DFT results

Compound; System; Theory; Remark; Franck–Condon (vertical) transition level from charge -1 to 0, above E_v of a-Al2O3 [eV]; Relaxation energy after the vertical transition from charge -1 to 0 [eV]; Total mass-weighted displacement, 0/-1 [amu^½ Å]
vacant O site near the boundary between non-crystalline Al2O3 and non-crystalline SiO2; 4.4 Å deep in the a-Al2O3 layer measured from interface 1, bonded to 3 Al; HSE; "one site in one model; one charge is only metastable; the glass itself may hold the carrier; this method missed its lab check; includes rebonding"; 4.04; 1.41; 3.7